Compound & Space group & Case & Theory & Remark & Result \\
\hline
AgCuAl2Se4 & Pmm2 & - & DFT (PBEsol) & doubtful: it relaxed to a cell whose proportions differ from the given one's by over 8% & energy relative to the I-42m order -0.300 meV/atom \\
platinum dinitride (PtN₂) & Pa3̄, No. 205 & -0.8% biaxial strain in the (001) plane & DFT (LDA) & doubtful & hole mass (harmonic mean over directions) 0.271 m_e \\
Ca₂PdAu₃Cd₂ & P3m1, No. 156 & - & DFT (r2SCAN) & - & energy of formation -0.6 eV per atom \\
La₄PtSe₃ & Cmmm, No. 65 & - & vdW-DF & doubtful: it includes the strain energy of another functional's geometry & energy of formation -1.8 eV per atom \\
OsO2F4 & P61 & +0.5% biaxial strain in the (0001) plane & rVV10 & - & calculated smallest direct gap 1.959 eV \\
Ba₄CuAgSi₆ & Fmm2, No. 42 & - & DFT (r2SCAN) & - & bulk modulus 57 GPa \\
CH₃N₃O₂S & P1̄, No. 2 & - & HISS & doubtful & hole mass (harmonic mean over directions) 4.019 m_e \\
Ni₄Ru₃Al & Pmmm, No. 47 & +1.5% biaxial strain in the (001) plane & PET-OMAD-S (machine-learned potential) & - & volume 12 Å³ per atom \\